Computed values

formula; symmetry; functional; shear modulus (Hill average) [GPa]; Young's modulus (Hill average) [GPa]; elastic constant C11 [GPa]; elastic constant C12 [GPa]; elastic constant C13 [GPa]
BaI₆LaNa; P3, no. 143; DFT-PBEsol; 11.19; 29.25; 37.59; 16.73; 21.54